Computed values

r2SCAN run on orthorhombic ZnGeN2, substitutional gold on the zinc site, 1-in-8 replacement finished: net spin moment of the cell = 1 μB, largest spin moment on one atom = 0.321 μB
HSE06 run on tetragonal Ag4Ba2SbAs3 in P-4m2, neutral barium vacancy, calculated in a cell of 30 atoms (remark: doubtful: the average over energy may be far from the value at the Fermi level itself, and can even change the other way) finished: density of states within about 0.4 eV of the Fermi level = 0.334 states/eV per atom